First-principles data

At the HSE06 ΔSCF level, an added Mg atom (bonded to 3 O at 1.95 to 2.08 Å and 1 As at 2.50 Å; at the interface) at a Ga dangling bond (backed by two As and one O) with Mg in place of the Ga (charge 0; at the interface) in a stack of Al2O3-covered, gallium-terminated GaAs(001) (remark: atoms' shifts narrowly missed their lab check; one small model of the interface; includes a wider rearrangement of the stack; atoms move off their sites; the defect has rebonded away from its first site) shows a magnesium 2p core-electron binding energy (ref. GaAs VBM, single-line experimental calibration) of 49.48 eV.